{"compound": "BaCd2F6", "space_group": "Immm", "method": "OFR2", "remark": "doubtful", "hole mass (harmonic mean over directions) [m_e]": 4.598}